Calculated properties

At the r²SCAN+rVV10 level, the orthorhombic RuSb2(010)/double perovskite Ca3WO6(001) interface, coincidence cell 4 shows a work of separation of 0.773 J m-2, a closest atomic contact across the interface of 2.03 Å and an interface dipole Δ of 2.69 eV. According to r²SCAN+rVV10, the rhombohedral perovskite CsGeI3(11-20)/tetragonal CuInS2(101) interface has a work of separation of 0.339 J m-2, a closest atomic contact across the interface of 2.90 Å and an interface dipole Δ of -0.810 eV. According to r²SCAN+rVV10, Pm-3m HfRu(100) on Fm-3m Au(100), fit 2 has a work of separation of 4.00 J m-2, a closest atomic contact across the interface of 2.73 Å and a work function difference (HfRu minus Au) of -0.844 eV. At the r²SCAN+rVV10 level, the orthorhombic TiSi(001)/cubic NiAl(110) interface shows a work of separation of 2.83 J m-2, a closest atomic contact across the interface of 2.25 Å and a work function difference (TiSi minus NiAl) of -0.999 eV.